Calculations on the reaction C2H5* → H* + C2H4(g) (β-hydride elimination; the group's β H atom goes to the Si atom that bore the alkyl) at two neighbouring atoms of a step's edge (Si-C2H5 and Si-H) on otherwise H-covered 4H-SiC(000-1) with bilayer steps (2.62 nm² cell) with transition-state theory on ωB97M-V//r²SCAN+rVV10 (remark: not checked against measurements) yield a base-10 logarithm of the barrier-crossing rate constant in s⁻¹ at 1100 °C of 1.0, a base-10 logarithm of the barrier-crossing rate constant in s⁻¹ at 1350 °C of 3.0 and a base-10 logarithm of the barrier-crossing rate constant in s⁻¹ at 1600 °C of 4.4. With transition-state theory on rev-vdW-DF2//r²SCAN+rVV10, we obtain for the reaction GeH4(g) → GeH3* + H* (dissociative adsorption) at two neighbouring top atoms (bare Si and bare Si) on otherwise H-covered Si(111) (1.15 nm² cell) (remark: r2SCAN+rVV10 missed its lab check on barriers) a base-10 logarithm of the rate constant (s⁻¹) at 1000 °C, with the adsorbed state as the initial state of 11.1. Calculations on the reaction Cl* + SiMe3* → SiMe3Cl (ligand's removal by a reducing agent's fragment; following SiMe3Cl → SiMe3* + Cl*; the grafted Si is bonded to three W of the surface) on adsorbate-free W(110) (1.13 nm² simulation cell) with transition-state theory on rev-vdW-DF2//r²SCAN+rVV10 (remark: not checked against measurements; a higher saddle may lie on the way; the products lie above the transition state) yield a base-10 logarithm of the barrier-crossing rate constant in s⁻¹ at 100 °C of -13.2, a base-10 logarithm of the barrier-crossing rate constant in s⁻¹ at 200 °C of -7.3, a base-10 logarithm of the barrier-crossing rate constant in s⁻¹ at 300 °C of -3.6 and a base-10 logarithm of the barrier-crossing rate constant in s⁻¹ at 400 °C of -0.9. Calculations on the reaction SiH2Cl* → SiH2* + Cl* (decomposition of an adsorbed fragment; the group's Cl moves to a surface Si atom that is three or more bonds from its site, and its Si atom bonds to a surface Si atom that is two bonds from its site) at the two atoms of one dimer (Si-SiH2Cl and Si-Cl) on otherwise clean Si(001)-2×1 with one Ge atom in the nearest like top site not bonded to the site (2.36 nm² simulation cell) with transition-state theory on rev-vdW-DF2//r²SCAN+rVV10 (remark: r2SCAN+rVV10 missed its lab check on barriers; the path was followed in a higher electronic state) yield a base-10 logarithm of the barrier-crossing rate constant in s⁻¹ at 400 °C of 7.2, a base-10 logarithm of the barrier-crossing rate constant in s⁻¹ at 600 °C of 8.3, a base-10 logarithm of the barrier-crossing rate constant in s⁻¹ at 800 °C of 9.0 and a base-10 logarithm of the barrier-crossing rate constant in s⁻¹ at 1000 °C of 9.5. Calculations on the reaction Zn (adatom) + Al (top layer) → Zn (top layer) + Al (adatom) (an adatom's exchange into the top layer) on clean (11-20)-oriented AlN surface (1.07 nm² simulation cell) with transition-state theory on r²SCAN+rVV10 (remark: not checked against measurements) yield a base-10 logarithm of the barrier-crossing rate constant in s⁻¹ at 1100 °C of 2.7, a base-10 logarithm of the barrier-crossing rate constant in s⁻¹ at 1350 °C of 4.3 and a base-10 logarithm of the barrier-crossing rate constant in s⁻¹ at 1600 °C of 5.4. With transition-state theory on r²SCAN+rVV10, we obtain for the reaction BH3 → BH2* + H* (dissociative adsorption) on bare TiN(100) (1.16 nm² cell) (remark: this method missed its lab check on barriers) a base-10 logarithm of the rate constant (s⁻¹) at 100 °C, with the adsorbed state as the initial state of -5.6, a base-10 logarithm of the rate constant (s⁻¹) at 200 °C, with the adsorbed state as the initial state of -1.4, a base-10 logarithm of the rate constant (s⁻¹) at 300 °C, with the adsorbed state as the initial state of 1.3 and a base-10 logarithm of the rate constant (s⁻¹) at 400 °C, with the adsorbed state as the initial state of 3.2. Calculations on the reaction N-H* + N-Hf(NH2)3* → (N)2Hf(NH2)2* + NH3 (condensation; following N-H* + HfCl4 → N-HfCl3* + HCl and then N-HfCl3* + NH3 → N-HfCl2(NH2)* + HCl and then N-HfCl2(NH2)* + NH3 → N-HfCl(NH2)2* + HCl and then N-HfCl(NH2)2* + NH3 → N-Hf(NH2)3* + HCl; the grafted Hf is bonded to one NH and one NH2 of the surface) on NH2- and H-covered AlN(10-10), each outermost Al bearing one NH2 and each outermost N one H (0.93 nm² simulation cell) with transition-state theory on rev-vdW-DF2//r²SCAN+rVV10 (remark: not checked against measurements; the products lie above the transition state) yield a base-10 logarithm of the barrier-crossing rate constant in s⁻¹ at 100 °C of 7.3, a base-10 logarithm of the barrier-crossing rate constant in s⁻¹ at 200 °C of 8.3, a base-10 logarithm of the barrier-crossing rate constant in s⁻¹ at 300 °C of 9.0 and a base-10 logarithm of the barrier-crossing rate constant in s⁻¹ at 400 °C of 9.5. Calculations on the reaction O-H* + Si2H6 → O-SiH3* + SiH4 (first ligand exchange) on amorphous SiO2 with 4.1 OH groups per square nanometer (1.45 nm² simulation cell) with transition-state theory on rev-vdW-DF2//r²SCAN+rVV10 (remark: r2SCAN+rVV10 missed its lab check on barriers; one patch of a glass that a learned potential made) yield a base-10 logarithm of the rate constant (s⁻¹) at 300 °C, with the adsorbed state as the initial state of -3.9 and a base-10 logarithm of the rate constant (s⁻¹) at 400 °C, with the adsorbed state as the initial state of -1.6. Calculations on the reaction Si2H6(g) + H* → SiH3* + SiH4(g) (exchange with a surface group; the molecule's Si atom gives one of its own H atoms to the leaving group, and takes the surface's) at a surface Si atom on H-passivated Si0.75Ge0.25(001)-(2×1) strained to the Si lattice constant (−1.0%) (2.36 nm² simulation cell) with transition-state theory on HSE06-D3(BJ)//r²SCAN+rVV10 (remark: not checked against measurements; one random arrangement of the alloy) yield a base-10 logarithm of the rate constant (s⁻¹) at 800 °C, with the adsorbed state as the initial state of 3.8 and a base-10 logarithm of the rate constant (s⁻¹) at 1000 °C, with the adsorbed state as the initial state of 5.2. With transition-state theory on RPBE//r²SCAN+rVV10, we obtain for the etch step (*N)2SnF2 + HCl(g) → (*N)SnClF2 + *NH (HCl breaking the Sn-N back bond; once the site has reacted with 1 HF; Sn in place of the reacting Si atom; the site also has a dative bond to *NH2) on β-Si3N4(0001) (NH2: 6.0 nm⁻², NH: 6.0 nm⁻²) (lateral cell size: 1.50 nm²) (remark: r2SCAN+rVV10 missed its lab check on barriers; a higher saddle may lie on the way; a lower adsorbed state, with the proton already passed, may exist; a proton is already shared or passed in the adsorbed state) a log10 of the forward rate constant (s⁻¹) at 25 °C, starting from the adsorbed reactant of -45.3, a log10 of the forward rate constant (s⁻¹) at 250 °C, starting from the adsorbed reactant of -20.4 and a log10 of the forward rate constant (s⁻¹) at 600 °C, starting from the adsorbed reactant of -7.2. Calculations on the reaction SiMe3* → SiMe2* + Me* (further dissociation; following SiMe3(NMe2) → SiMe3* + NMe2*; the grafted Si is bonded to three Cu of the surface) on adsorbate-free Cu(111) (0.88 nm² simulation cell) with transition-state theory on RPBE//r²SCAN+rVV10 (remark: not checked against measurements) yield a base-10 logarithm of the barrier-crossing rate constant in s⁻¹ at 100 °C of -3.5, a base-10 logarithm of the barrier-crossing rate constant in s⁻¹ at 200 °C of 0.0, a base-10 logarithm of the barrier-crossing rate constant in s⁻¹ at 300 °C of 2.2 and a base-10 logarithm of the barrier-crossing rate constant in s⁻¹ at 400 °C of 3.8. With transition-state theory on RPBE//r²SCAN+rVV10, we obtain for the ligand transfer F* + AlCl(CH3)2 → CH3* + AlFCl(CH3), which hands CH3 to a top Al atom (originally bonded to 2 O and 2 F) on amorphous Al2O3 with 7.2 F per nm² (1.11 nm² cell) (remark: r2SCAN+rVV10 missed its lab check on barriers; a higher saddle may lie on the way; one patch of a glass that a learned potential made; the products lie above the transition state; the surface is metastable, as it has a lower form) a base-10 logarithm of the forward rate constant in s⁻¹ at 150 °C, with the adsorbed state as the initial state of 1.5, a base-10 logarithm of the forward rate constant in s⁻¹ at 250 °C, with the adsorbed state as the initial state of 3.6 and a base-10 logarithm of the forward rate constant in s⁻¹ at 350 °C, with the adsorbed state as the initial state of 5.1. Calculations on the reaction Ge2H6(g) → GeH3* + GeH3* (dissociative adsorption; GeH3 goes to the Si atom and GeH3 to the As atom) at the two atoms of one dimer (bare Si and bare As) on otherwise H-covered Si(001)-2×1 (2.36 nm² cell) with transition-state theory on HSE06-D3(BJ)//r²SCAN+rVV10 with a ωB97M-V cluster correction (remark: r2SCAN+rVV10 missed its lab check on barriers) yield a base-10 logarithm of the rate constant (s⁻¹) at 800 °C, with the adsorbed state as the initial state of 9.1 and a base-10 logarithm of the rate constant (s⁻¹) at 1000 °C, with the adsorbed state as the initial state of 9.7. With transition-state theory on rev-vdW-DF2//r²SCAN+rVV10, we obtain for the reaction CH3* → CH2* + H* (decomposition of an adsorbed fragment; the group's H moves to a surface C atom that is two bonds from its site) at two neighbouring top atoms (C-CH3 and bare C) on otherwise H-covered diamond(111) (computational cell spanning 0.88 nm^2) (remark: r2SCAN+rVV10 missed its lab check on barriers) a common logarithm of the barrier-crossing rate coefficient in s⁻¹ at 700 °C of 7.9, a common logarithm of the barrier-crossing rate coefficient in s⁻¹ at 900 °C of 8.8 and a common logarithm of the barrier-crossing rate coefficient in s⁻¹ at 1100 °C of 9.4. Calculations on the reaction O-SnMe(NMe2)2* + H2O → O-SnMe(NMe2)(OH)* + HNMe2 (co-reactant's ligand exchange; following O-H* + SnMe(NMe2)3 → O-SnMe(NMe2)2* + HNMe2; the grafted Sn is bonded to two O of the surface) on amorphous InGaZnO4 with 6.9 OH per nm² (1.16 nm² cell) with transition-state theory on rev-vdW-DF2//r²SCAN+rVV10 (remark: r2SCAN+rVV10 missed its lab check on barriers; a higher saddle may lie on the way; one patch of a glass that a learned potential made) yield a base-10 logarithm of the rate constant (s⁻¹) at 400 °C, with the adsorbed state as the initial state of 8.4. Calculations on the reaction Cl* + H* → HCl(g) (recombinative desorption) at neighbouring atoms of two dimers in one row (Ge-Cl and Ge-H) on otherwise H-passivated Ge(001) 2×1 strained −3.0% in plane (2.41 nm² simulation cell) with transition-state theory on r²SCAN+rVV10 (remark: this method missed its lab check on barriers; a lower path may exist; the products lie above the transition state; the saddle may be that of another motion) yield a base-10 logarithm of the barrier-crossing rate constant in s⁻¹ at 300 °C of -3.5, a base-10 logarithm of the barrier-crossing rate constant in s⁻¹ at 400 °C of -0.8 and a base-10 logarithm of the barrier-crossing rate constant in s⁻¹ at 500 °C of 1.2. Calculations on the reaction CH3* + H* → CH4(g) (recombinative desorption) at two neighbouring top atoms (Ga-CH3 and Ga-H) on otherwise H-covered GaN(0001) surface at +3.0% biaxial in-plane strain (H coverage of 3/4 monolayer, surface supercell of 1.11 nm²) with transition-state theory on RPBE//r²SCAN+rVV10 (remark: r2SCAN+rVV10 missed its lab check on barriers) yield a base-10 logarithm of the barrier-crossing rate constant in s⁻¹ at 700 °C of 0.9, a base-10 logarithm of the barrier-crossing rate constant in s⁻¹ at 900 °C of 3.0 and a base-10 logarithm of the barrier-crossing rate constant in s⁻¹ at 1100 °C of 4.4. With transition-state theory on ωB97M-V//r²SCAN+rVV10, we obtain for the ligand transfer F* + Hhfac → hfac* + HF, which hands hfac to a top Al atom (originally bonded to 6 F) on α-AlF3(01-12) at the hexacoordinated surface site (in-plane supercell area: 1.92 nm2) (remark: r2SCAN+rVV10 missed its lab check on barriers) a base-10 logarithm of the forward rate constant in s⁻¹ at 150 °C, with the adsorbed state as the initial state of -2.9, a base-10 logarithm of the forward rate constant in s⁻¹ at 250 °C, with the adsorbed state as the initial state of 0.2 and a base-10 logarithm of the forward rate constant in s⁻¹ at 350 °C, with the adsorbed state as the initial state of 2.4. With transition-state theory on r²SCAN+rVV10, we obtain for the ligand transfer F* + Hhfac → hfac* + HF, which hands hfac to a top Ga atom (originally bonded to 3 F and 2 O) on fluorinated β-Ga2O3(010), θ(F) = 11.6 nm⁻² (in-plane supercell area: 1.37 nm2) (remark: this method missed its lab check on barriers; a lower path may exist; the products lie above the transition state; the surface is metastable, as it has a lower form) a base-10 logarithm of the forward rate constant in s⁻¹ at 150 °C, with the adsorbed state as the initial state of 5.2, a base-10 logarithm of the forward rate constant in s⁻¹ at 250 °C, with the adsorbed state as the initial state of 6.6 and a base-10 logarithm of the forward rate constant in s⁻¹ at 350 °C, with the adsorbed state as the initial state of 7.5. Calculations on the etch step *OH + *OH → *O + H2O(g) (H2O forming from OH and a neighbouring OH; once the site has reacted with 2 HF) on clean tetragonal SrTiO3(001) with SrO as the outermost layer (in-plane supercell area: 1.21 nm2) with transition-state theory on ωB97M-V//r²SCAN+rVV10 (remark: not checked against measurements; the initial surface may have a lower form; the products lie above the transition state) yield a log10 of the first-order rate constant k (s⁻¹) for crossing the barrier at 25 °C of -0.9, a log10 of the first-order rate constant k (s⁻¹) for crossing the barrier at 250 °C of 5.7 and a log10 of the first-order rate constant k (s⁻¹) for crossing the barrier at 600 °C of 9.2. With transition-state theory on RPBE//r²SCAN+rVV10, we obtain for the reaction AsH2C(CH3)3(g) → AsHC(CH3)3* + H* (dissociative adsorption; AsHC(CH3)3 goes to the Al atom and H to the As atom) at two bonded surface atoms (bare Al and bare As) on clean (110)-oriented AlAs surface (1.36 nm² simulation cell) (remark: r2SCAN+rVV10 missed its lab check on barriers) a base-10 logarithm of the rate constant (s⁻¹) at 400 °C, with the adsorbed state as the initial state of 4.9, a base-10 logarithm of the rate constant (s⁻¹) at 550 °C, with the adsorbed state as the initial state of 6.4 and a base-10 logarithm of the rate constant (s⁻¹) at 700 °C, with the adsorbed state as the initial state of 7.4. Calculations on the reaction H* + H* → H2(g) (recombinative desorption) at the two atoms of one dimer (Si-H and Si-H) on H-covered Si(001)-2×1, with one Ga atom just under the site (2.36 nm² cell) with transition-state theory on rev-vdW-DF2//r²SCAN+rVV10 (remark: r2SCAN+rVV10 missed its lab check on barriers) yield a base-10 logarithm of the barrier-crossing rate constant in s⁻¹ at 400 °C of -1.5, a base-10 logarithm of the barrier-crossing rate constant in s⁻¹ at 600 °C of 1.9, a base-10 logarithm of the barrier-crossing rate constant in s⁻¹ at 800 °C of 4.0 and a base-10 logarithm of the barrier-crossing rate constant in s⁻¹ at 1000 °C of 5.4. With transition-state theory on r²SCAN+rVV10, we obtain for the etch step *RhF2 + *F → RhF3(g) (the Rh is an adatom, and takes F from the terrace) on Rh(111) whose terrace holds 9.1 F atoms per nm² (in-plane supercell area: 0.99 nm2) (remark: not checked against measurements; a higher saddle may lie on the way; r2SCAN+rVV10's magnetism here may be an artefact; the products lie above the transition state) a log10 of the first-order rate constant k (s⁻¹) for crossing the barrier at 25 °C of 10.4, a log10 of the first-order rate constant k (s⁻¹) for crossing the barrier at 250 °C of 11.3 and a log10 of the first-order rate constant k (s⁻¹) for crossing the barrier at 600 °C of 11.7. Calculations on the reaction P (adatom) + Ge (top layer) → P (top layer) + Ge (adatom) (an adatom's exchange into the top layer) on clean Si(001)-2×1 terminated by a monolayer of Ge (2.36 nm² simulation cell) with transition-state theory on RPBE//r²SCAN+rVV10 (remark: not checked against measurements) yield a base-10 logarithm of the barrier-crossing rate constant in s⁻¹ at 400 °C of 8.3, a base-10 logarithm of the barrier-crossing rate constant in s⁻¹ at 600 °C of 9.3, a base-10 logarithm of the barrier-crossing rate constant in s⁻¹ at 800 °C of 10.0 and a base-10 logarithm of the barrier-crossing rate constant in s⁻¹ at 1000 °C of 10.5. Calculations on the reaction SiH3* → SiH2* + H* (decomposition of an adsorbed fragment; the group's H moves to a surface Si atom that is three or more bonds from its site, and its Si atom bonds to a surface Si atom that is two bonds from its site) at the two atoms of one dimer (Si-SiH3 and Si-H) on otherwise clean Si(001)-2×1 with one P atom in the nearest like top site not bonded to the site (2.36 nm² simulation cell) with transition-state theory on rev-vdW-DF2//r²SCAN+rVV10 (remark: r2SCAN+rVV10 missed its lab check on barriers; a bare dimer is flat rather than buckled in some state; its electronic state is in doubt) yield a base-10 logarithm of the barrier-crossing rate constant in s⁻¹ at 400 °C of 4.0, a base-10 logarithm of the barrier-crossing rate constant in s⁻¹ at 600 °C of 5.9, a base-10 logarithm of the barrier-crossing rate constant in s⁻¹ at 800 °C of 7.2 and a base-10 logarithm of the barrier-crossing rate constant in s⁻¹ at 1000 °C of 8.0. Calculations on the reaction Sb (second layer) + Si (top layer) → Sb (top layer) + Si (second layer) (direct exchange between the top two layers; the two bonded atoms swap places directly, with no adatom or vacancy to help) on 2×1-reconstructed clean Si(001) (2.36 nm² simulation cell) with transition-state theory on RPBE//r²SCAN+rVV10 (remark: not checked against measurements; a bare dimer is flat rather than buckled in some state; its electronic state is in doubt) yield a base-10 logarithm of the barrier-crossing rate constant in s⁻¹ at 400 °C of 7.9, a base-10 logarithm of the barrier-crossing rate constant in s⁻¹ at 600 °C of 9.2, a base-10 logarithm of the barrier-crossing rate constant in s⁻¹ at 800 °C of 10.0 and a base-10 logarithm of the barrier-crossing rate constant in s⁻¹ at 1000 °C of 10.5. With transition-state theory on ωB97M-V//r²SCAN+rVV10, we obtain for the ligand transfer O* + NbF5 → O-NbF4* + F*, which hands F to a top Zn atom (originally bonded to 3 O) on adsorbate-free wurtzite ZnO(10-10) (in-plane supercell area: 1.34 nm2) (remark: not checked against measurements; a higher saddle may lie on the way) a base-10 logarithm of the forward rate constant in s⁻¹ at 150 °C, with the adsorbed state as the initial state of 6.1, a base-10 logarithm of the forward rate constant in s⁻¹ at 250 °C, with the adsorbed state as the initial state of 7.5 and a base-10 logarithm of the forward rate constant in s⁻¹ at 350 °C, with the adsorbed state as the initial state of 8.4. With transition-state theory on RPBE//r²SCAN+rVV10, we obtain for the etch step *RuBr + *Br → RuBr2(g) (the Ru is an adatom, and takes Br from the terrace) on Ru(0001) whose terrace holds 1.0 Br atoms per nm² (in-plane supercell area: 1.01 nm2) (remark: not checked against measurements; a higher saddle may lie on the way; its electronic state is in doubt; the products lie above the transition state) a log10 of the first-order rate constant k (s⁻¹) for crossing the barrier at 25 °C of 9.5, a log10 of the first-order rate constant k (s⁻¹) for crossing the barrier at 250 °C of 10.6 and a log10 of the first-order rate constant k (s⁻¹) for crossing the barrier at 600 °C of 11.2.